## the reaction AlCpI2* → AlI2* + (Cp)* on Al/Sc-terminated Al3Sc(111)
rev-vdW-DF2 results
remark: this method puts whole depositions too far uphill
reaction energy at infinite separation of the adsorbed species: -0.46 eV

## *CNH$_2$ → *CNH + *H on t-MoSi$_2$(112) (tetragonal phase, Si-terminated)
rev-vdW-DF2 results
remark: not checked against measurements
reaction energy at infinite separation of the adsorbed species: -0.15 eV